Relaxed structures from a DFT study of interstitial Ni at the Ga core of the perfect 60° dislocation in GaP (F-43m)

They can include metastable forms and reference structures, such as a clean host or a free molecule. Learned potentials proposed many of the starting structures, and made any amorphous part.

The defect in the dipole's cell (Ga288NiP288, charge -2), relaxed in r2SCAN:
577
Lattice="18.2202 -18.9769 -0.8794 21.7806 18.9769 0.4988 0 0 15.4207" pbc="T T T"
P 23.859 -0.398 -0.186
P 22.122 -3.557 0.006
Ga 17.618 -2.765 -0.012
Ga 24.342 -2.742 0.018
P 20.067 -6.719 0.145
Ga 22.285 -5.924 0.127
P 15.469 -3.605 0.068
P 19.863 -16.208 0.184
Ga 15.518 -15.417 0.238
Ga 22.148 -15.411 0.186
P 22.303 -13.038 0.215
Ga 24.575 -12.273 0.234
Ga 17.869 -12.248 0.24
P 17.908 -9.886 0.243
P 24.624 -9.878 0.214
Ga 20.122 -9.085 0.202
P 26.881 -6.644 0.193
Ga 15.635 -5.952 0.201
P 29.175 -3.287 0.179
P 15.659 -13.056 0.297
Ga 26.878 -9.062 0.254
Ga 29.135 -5.733 0.254
P 10.662 -0.661 0.265
Ga 13.525 -9.121 0.356
P 13.47 -6.792 0.357
Ga 11.186 -2.93 0.383
P 11.331 -9.896 0.477
Ga 31.645 -2.636 0.451
Ga 9.107 -6.136 0.585
P 32.443 -0.364 0.614
P 38.918 -0.418 0.614
Ga 34.685 0.416 0.628
P 6.885 -6.788 0.69
P 9.097 -3.846 0.704
Ga 4.986 -2.75 0.839
P 35.09 2.763 0.795
Ga 30.875 3.819 0.943
Ga 33.115 6.765 0.917
P 5.528 -0.43 1.032
Ga 7.874 0.299 1.042
Ga 1.19 0.421 0.998
Ni 29.22 0.776 0.962
P 30.893 6.119 1.014
P 8.493 2.633 1.106
P 28.791 2.89 1.08
Ga 28.668 9.872 1.122
Ga 10.914 3.324 1.234
P 10.883 5.781 1.214
Ga 26.501 6.808 1.217
P 13.133 9.094 1.236
P 26.459 9.135 1.225
P 24.339 5.942 1.314
Ga 13.128 6.669 1.286
P 19.876 9.079 1.331
Ga 15.391 9.885 1.303
Ga 22.095 9.882 1.308
P 22.149 12.245 1.332
P 15.453 12.275 1.304
Ga 17.725 13.039 1.345
Ga 24.365 13.065 1.295
P 15.623 2.731 1.417
Ga 17.841 3.544 1.448
Ga 24.488 3.583 1.381
P 17.696 5.916 1.364
Ga 19.917 6.711 1.362
P 17.929 15.406 1.398
P 24.539 15.422 1.37
Ga 20.213 16.217 1.409
P 13.863 -0.511 1.5
P 22.322 2.753 1.467
Ga 16.012 0.371 1.599
P 20.516 -0.419 1.689
P 27.338 -0.298 1.689
Ga 22.688 0.402 1.686
P 18.755 -3.571 1.937
Ga 20.944 -2.766 1.904
P 25.563 -3.516 1.98
Ga 14.346 -2.811 1.977
Ga 27.806 -2.613 2.016
Ga 18.795 -15.406 2.122
Ga 21.195 -12.245 2.144
P 21.242 -9.875 2.132
Ga 23.482 -9.087 2.131
P 16.745 -6.741 2.129
P 23.444 -6.71 2.07
Ga 18.934 -5.93 2.065
Ga 25.679 -5.889 2.096
P 16.557 -16.23 2.154
P 18.957 -13.042 2.161
Ga 14.599 -12.239 2.238
P 28 -9.908 2.2
Ga 16.809 -9.093 2.176
P 30.265 -6.599 2.216
P 14.616 -9.899 2.268
Ga 12.369 -6.037 2.302
Ga 32.558 -5.873 2.348
P 12.256 -3.716 2.288
Ga 10.222 -9.17 2.427
P 32.728 -3.493 2.393
Ga 35.077 -2.745 2.45
Ga 31.454 0.73 2.408
P 10.2 -6.862 2.485
Ga 5.845 -5.972 2.642
P 35.645 -0.421 2.567
Ga 37.904 0.4 2.561
P 5.934 -3.632 2.742
Ga 8.145 -2.973 2.672
Ga 34.101 3.646 2.74
P 31.908 2.986 2.829
P 34.183 5.976 2.821
P 2.22 -0.398 2.924
P 8.765 -0.705 2.995
Ga 4.508 0.411 2.957
P 5.018 2.752 2.992
Ga 7.368 3.478 3.028
Ga 27.719 3.662 3.03
P 7.47 5.877 3.049
Ga 29.79 6.815 2.967
P 29.77 9.13 3.027
P 27.614 6.007 3.095
Ga 9.754 6.637 3.121
Ga 12.01 9.945 3.144
Ga 29.232 0.207 3.178
P 12.174 2.614 3.2
P 14.305 5.892 3.236
Ga 23.237 6.728 3.243
P 16.521 9.083 3.24
P 23.187 9.087 3.228
Ga 25.38 9.912 3.165
P 25.413 12.254 3.209
Ga 12.621 0.242 3.318
P 25.597 2.772 3.299
Ga 14.411 3.5 3.304
P 21.04 5.92 3.295
Ga 16.546 6.7 3.278
Ga 18.763 9.87 3.258
P 18.827 12.241 3.271
Ga 21.069 13.043 3.269
P 21.268 15.407 3.329
Ga 23.514 16.239 3.313
P 19.003 2.75 3.399
Ga 21.196 3.556 3.377
P 17.188 -0.426 3.574
P 23.851 -0.418 3.633
Ga 19.364 0.393 3.578
Ga 26.021 0.422 3.559
Ga 17.616 -2.768 3.843
P 15.467 -3.609 3.923
P 22.113 -3.568 3.861
Ga 24.33 -2.756 3.864
P 19.865 -16.208 4.042
Ga 22.149 -15.411 4.043
P 20.063 -6.725 4
P 26.881 -6.637 4.048
Ga 22.28 -5.933 3.982
P 29.171 -3.244 4.029
Ga 15.503 -15.421 4.092
P 22.304 -13.037 4.071
Ga 17.865 -12.252 4.096
Ga 24.576 -12.272 4.09
P 17.905 -9.89 4.098
P 24.625 -9.876 4.069
Ga 20.119 -9.09 4.058
Ga 26.88 -9.057 4.109
Ga 15.631 -5.957 4.056
Ga 29.134 -5.71 4.111
P 10.663 -0.662 4.119
P 15.653 -13.061 4.152
Ga 13.518 -9.13 4.21
P 13.466 -6.8 4.213
Ga 11.186 -2.932 4.237
P 11.323 -9.911 4.332
Ga 31.659 -2.557 4.299
Ga 9.105 -6.138 4.439
P 32.302 -0.243 4.443
P 6.883 -6.792 4.544
P 38.924 -0.421 4.485
Ga 34.585 0.417 4.483
P 9.097 -3.848 4.559
P 35.071 2.757 4.645
Ga 4.985 -2.751 4.695
Ga 30.873 3.761 4.806
Ga 33.104 6.747 4.77
P 5.526 -0.43 4.888
Ga 7.873 0.298 4.898
Ga 1.192 0.422 4.861
P 30.884 6.072 4.868
P 8.493 2.633 4.962
P 28.719 2.964 5.012
Ga 26.513 6.774 5.035
Ga 28.666 9.867 4.974
Ga 10.914 3.324 5.089
P 10.883 5.781 5.069
Ga 13.129 6.668 5.141
P 13.134 9.094 5.09
P 26.464 9.109 5.065
Ga 24.488 3.571 5.216
P 17.697 5.916 5.22
P 24.344 5.931 5.161
Ga 19.918 6.71 5.217
P 19.877 9.079 5.187
Ga 15.391 9.885 5.159
Ga 22.095 9.881 5.162
P 22.149 12.245 5.188
P 15.454 12.275 5.16
Ga 17.726 13.04 5.202
Ga 24.365 13.064 5.152
P 24.538 15.422 5.227
P 15.624 2.73 5.272
P 22.321 2.747 5.316
Ga 17.842 3.544 5.303
P 17.927 15.407 5.257
Ga 20.211 16.215 5.267
P 13.862 -0.512 5.356
P 20.524 -0.422 5.541
Ga 16.011 0.37 5.455
Ga 22.701 0.397 5.527
Ga 29.07 0.686 5.55
P 27.035 -0.343 5.655
P 18.753 -3.574 5.792
P 25.559 -3.518 5.837
Ga 14.345 -2.812 5.832
Ga 20.941 -2.771 5.759
P 23.441 -6.712 5.926
Ga 18.931 -5.935 5.92
Ga 27.803 -2.61 5.884
P 16.547 -16.231 6.007
Ga 18.789 -15.408 5.976
P 18.954 -13.043 6.017
Ga 21.193 -12.247 5.999
P 21.241 -9.876 5.988
Ga 16.802 -9.1 6.03
Ga 23.481 -9.089 5.986
P 16.741 -6.746 5.984
Ga 25.676 -5.891 5.951
Ga 14.586 -12.253 6.092
P 14.609 -9.91 6.123
P 28 -9.907 6.055
P 30.266 -6.597 6.065
P 12.256 -3.717 6.143
Ga 12.369 -6.038 6.156
Ga 32.557 -5.859 6.195
P 32.722 -3.473 6.237
Ga 10.222 -9.171 6.281
P 10.2 -6.863 6.34
Ga 35.069 -2.74 6.308
P 35.602 -0.411 6.411
Ga 37.876 0.4 6.414
Ga 31.306 0.646 6.444
Ga 5.846 -5.976 6.496
Ga 8.146 -2.974 6.526
P 5.935 -3.636 6.596
Ga 34.074 3.617 6.59
P 31.878 2.924 6.704
P 34.167 5.953 6.676
P 8.767 -0.706 6.849
P 2.218 -0.397 6.785
Ga 4.507 0.412 6.815
P 5.018 2.752 6.848
Ga 29.795 6.812 6.819
Ga 7.369 3.478 6.884
Ga 27.65 3.746 6.934
P 7.47 5.877 6.904
P 29.771 9.128 6.879
P 27.595 6.064 6.969
Ga 9.754 6.638 6.976
Ga 12.011 9.945 6.996
Ga 25.388 9.892 7.011
P 12.175 2.614 7.055
P 14.305 5.892 7.09
P 21.044 5.918 7.148
Ga 16.546 6.7 7.133
Ga 23.242 6.724 7.093
P 16.521 9.083 7.095
P 23.19 9.083 7.08
Ga 18.763 9.87 7.113
P 18.826 12.241 7.128
P 25.417 12.239 7.059
Ga 21.068 13.043 7.124
Ga 12.621 0.241 7.174
P 25.56 2.798 7.177
Ga 14.412 3.499 7.159
Ga 21.2 3.553 7.231
P 21.266 15.406 7.187
Ga 23.512 16.241 7.168
P 19.006 2.749 7.254
P 17.192 -0.426 7.429
Ga 19.37 0.393 7.432
P 23.788 -0.418 7.528
Ga 25.915 0.465 7.498
P 22.111 -3.569 7.718
Ga 17.616 -2.768 7.699
Ga 24.327 -2.752 7.722
Ga 22.279 -5.934 7.837
P 15.467 -3.608 7.779
P 19.86 -16.209 7.896
Ga 15.495 -15.425 7.945
Ga 22.146 -15.412 7.898
P 22.302 -13.038 7.926
Ga 24.575 -12.273 7.945
P 24.624 -9.877 7.924
Ga 20.117 -9.091 7.912
P 20.061 -6.726 7.856
P 26.88 -6.641 7.902
Ga 15.631 -5.957 7.912
P 29.164 -3.279 7.88
P 15.647 -13.064 8.007
Ga 17.86 -12.254 7.95
P 17.902 -9.892 7.953
Ga 26.879 -9.061 7.964
Ga 29.134 -5.731 7.964
P 10.664 -0.663 7.974
Ga 13.52 -9.128 8.065
P 13.467 -6.798 8.068
Ga 11.186 -2.933 8.092
P 11.326 -9.906 8.187
Ga 31.635 -2.613 8.163
Ga 9.106 -6.139 8.294
P 38.899 -0.417 8.34
P 32.269 -0.304 8.349
Ga 34.565 0.414 8.344
P 6.885 -6.794 8.399
P 9.098 -3.848 8.414
Ga 4.987 -2.751 8.547
P 35.058 2.753 8.5
Ga 33.111 6.754 8.625
P 5.532 -0.431 8.741
Ga 1.178 0.421 8.717
Ga 30.896 3.791 8.661
P 30.89 6.094 8.727
Ga 7.877 0.299 8.751
P 8.495 2.633 8.816
Ga 28.67 9.865 8.83
P 28.726 3.034 8.862
Ga 10.915 3.325 8.943
P 10.884 5.781 8.923
Ga 26.506 6.789 8.921
P 13.134 9.094 8.943
P 26.463 9.119 8.932
P 24.336 5.947 9.028
Ga 13.129 6.669 8.995
P 19.878 9.077 9.039
Ga 15.39 9.89 9.012
Ga 22.096 9.879 9.014
P 22.151 12.242 9.04
P 15.45 12.283 9.011
Ga 24.366 13.062 8.998
P 15.626 2.73 9.127
Ga 24.471 3.596 9.096
P 17.698 5.915 9.073
Ga 19.919 6.709 9.07
Ga 17.724 13.043 9.057
P 17.921 15.411 9.114
P 24.54 15.42 9.077
Ga 20.206 16.217 9.123
P 13.865 -0.511 9.21
P 22.314 2.753 9.184
Ga 17.844 3.543 9.158
Ga 16.015 0.371 9.31
P 20.504 -0.423 9.412
P 27.147 -0.334 9.433
Ga 22.669 0.402 9.414
P 18.753 -3.574 9.649
Ga 20.941 -2.769 9.618
Ga 29.074 0.866 9.565
P 25.57 -3.506 9.692
Ga 14.346 -2.812 9.688
Ga 27.83 -2.637 9.74
Ga 18.786 -15.409 9.83
P 21.242 -9.874 9.842
Ga 23.483 -9.085 9.842
P 16.741 -6.745 9.84
P 23.446 -6.705 9.781
Ga 18.931 -5.934 9.776
Ga 25.684 -5.885 9.806
P 16.541 -16.233 9.86
P 18.952 -13.043 9.871
Ga 14.589 -12.25 9.949
Ga 21.192 -12.245 9.854
P 28 -9.909 9.91
Ga 16.804 -9.099 9.886
P 30.266 -6.605 9.922
P 14.61 -9.908 9.979
Ga 12.37 -6.037 10.012
P 12.256 -3.716 9.999
Ga 10.224 -9.17 10.138
Ga 32.557 -5.87 10.057
P 32.714 -3.486 10.106
P 10.201 -6.861 10.196
Ga 35.06 -2.744 10.166
Ga 5.846 -5.971 10.348
P 35.56 -0.409 10.283
Ga 37.852 0.4 10.275
Ga 31.342 0.669 10.317
P 5.936 -3.632 10.45
Ga 8.147 -2.972 10.38
Ga 34.084 3.628 10.45
P 34.169 5.961 10.534
P 2.226 -0.401 10.63
P 31.887 2.945 10.562
P 8.767 -0.704 10.704
Ga 4.512 0.411 10.665
P 5.019 2.752 10.701
Ga 7.369 3.478 10.738
Ga 29.802 6.815 10.686
P 29.773 9.13 10.737
P 7.47 5.876 10.759
P 27.608 6.051 10.839
Ga 9.754 6.636 10.831
P 12.175 2.615 10.909
Ga 27.677 3.726 10.858
P 14.306 5.892 10.945
P 16.522 9.083 10.946
P 23.186 9.091 10.937
Ga 12.011 9.939 10.852
Ga 25.379 9.916 10.865
P 25.414 12.257 10.912
Ga 12.622 0.243 11.028
P 25.575 2.803 11.032
Ga 14.412 3.5 11.014
P 21.038 5.922 11.006
Ga 16.547 6.7 10.986
Ga 23.233 6.734 10.957
Ga 18.764 9.868 10.966
P 18.829 12.239 10.979
Ga 21.07 13.04 10.976
P 21.27 15.403 11.036
Ga 23.516 16.236 11.02
P 19.004 2.751 11.114
Ga 21.197 3.559 11.096
P 17.186 -0.425 11.29
Ga 19.361 0.395 11.299
Ga 26.006 0.481 11.333
P 23.858 -0.405 11.364
P 15.467 -3.607 11.634
P 22.121 -3.559 11.573
Ga 17.616 -2.767 11.555
Ga 24.342 -2.746 11.583
P 19.863 -16.209 11.747
P 20.066 -6.721 11.711
Ga 22.284 -5.927 11.693
P 29.163 -3.287 11.743
Ga 15.499 -15.426 11.801
Ga 22.149 -15.411 11.751
P 22.303 -13.037 11.78
Ga 17.863 -12.253 11.806
Ga 24.575 -12.273 11.8
P 17.905 -9.89 11.808
P 24.624 -9.877 11.779
Ga 20.12 -9.087 11.768
Ga 26.878 -9.062 11.82
P 26.879 -6.642 11.759
Ga 15.632 -5.956 11.767
Ga 29.134 -5.74 11.821
P 10.664 -0.66 11.829
P 15.649 -13.063 11.862
Ga 13.52 -9.128 11.921
P 13.467 -6.798 11.923
Ga 11.187 -2.929 11.948
P 11.326 -9.908 12.044
Ga 31.615 -2.611 12.026
Ga 9.107 -6.134 12.149
P 38.925 -0.424 12.173
Ga 34.513 0.422 12.222
P 6.885 -6.784 12.253
P 9.098 -3.844 12.269
P 32.174 -0.284 12.262
Ga 4.987 -2.751 12.403
P 35.06 2.753 12.358
Ga 30.892 3.767 12.54
Ga 33.108 6.751 12.486
P 5.53 -0.431 12.596
Ga 7.876 0.298 12.607
Ga 1.194 0.42 12.56
P 30.89 6.078 12.589
P 8.494 2.632 12.671
Ga 28.668 9.877 12.683
P 28.751 2.957 12.774
Ga 10.915 3.323 12.798
P 10.884 5.78 12.779
Ga 13.129 6.666 12.85
Ga 26.494 6.821 12.762
P 13.135 9.09 12.799
P 26.457 9.144 12.776
P 17.695 5.918 12.93
P 24.339 5.948 12.879
Ga 19.917 6.712 12.929
P 19.876 9.08 12.896
Ga 15.392 9.881 12.866
Ga 22.095 9.883 12.873
P 22.15 12.246 12.897
P 15.456 12.27 12.865
Ga 17.728 13.037 12.909
Ga 24.366 13.064 12.859
P 24.54 15.422 12.935
P 15.623 2.732 12.983
P 22.327 2.755 13.038
Ga 17.84 3.546 13.015
Ga 24.49 3.592 12.964
P 17.928 15.403 12.961
Ga 20.214 16.211 12.973
P 13.861 -0.509 13.066
Ga 16.009 0.373 13.168
P 20.534 -0.415 13.259
P 27.154 -0.331 13.295
Ga 22.713 0.407 13.259
P 18.758 -3.569 13.503
Ga 14.347 -2.809 13.543
Ga 20.947 -2.764 13.472
P 23.447 -6.703 13.636
Ga 18.934 -5.929 13.63
P 25.577 -3.504 13.552
Ga 27.836 -2.623 13.605
P 16.554 -16.23 13.713
Ga 18.794 -15.406 13.683
P 18.957 -13.041 13.725
Ga 21.196 -12.244 13.708
P 21.244 -9.872 13.697
Ga 16.807 -9.095 13.741
Ga 23.484 -9.083 13.697
P 16.745 -6.741 13.695
Ga 25.685 -5.883 13.665
Ga 14.595 -12.245 13.805
P 14.614 -9.903 13.834
P 27.999 -9.91 13.765
P 30.267 -6.609 13.778
Ga 12.372 -6.032 13.867
Ga 32.56 -5.88 13.906
P 12.257 -3.713 13.854
P 32.726 -3.5 13.945
Ga 10.229 -9.16 13.993
Ga 35.075 -2.75 14.014
Ga 28.929 0.941 14.016
P 10.204 -6.853 14.05
P 35.63 -0.42 14.09
Ga 37.897 0.4 14.102
Ga 5.846 -5.972 14.207
Ga 8.146 -2.972 14.237
P 5.935 -3.633 14.307
Ga 31.335 0.679 14.312
Ga 34.105 3.632 14.31
P 31.917 2.956 14.432
P 34.177 5.965 14.392
P 2.222 -0.398 14.486
Ga 4.51 0.411 14.521
Ga 29.799 6.841 14.534
P 8.765 -0.705 14.56
P 5.018 2.752 14.556
Ga 7.369 3.477 14.593
P 7.469 5.876 14.614
P 29.776 9.152 14.588
Ga 27.7 3.829 14.703
P 27.592 6.129 14.679
Ga 9.754 6.635 14.686
Ga 12.011 9.938 14.706
Ga 25.382 9.908 14.728
P 12.173 2.614 14.765
P 14.304 5.892 14.802
Ga 16.545 6.7 14.844
Ga 23.238 6.732 14.812
P 16.521 9.083 14.805
P 23.187 9.09 14.793
Ga 18.763 9.869 14.824
P 18.828 12.24 14.836
P 25.414 12.252 14.772
Ga 21.069 13.042 14.834
Ga 12.619 0.242 14.885
P 25.611 2.818 14.886
Ga 14.41 3.5 14.87
Ga 21.198 3.558 14.948
P 21.041 5.922 14.86
P 21.269 15.405 14.893
Ga 23.515 16.24 14.877
P 19.004 2.752 14.965
P 17.192 -0.423 15.138
Ga 19.369 0.396 15.143
Ga 26.014 0.48 15.188
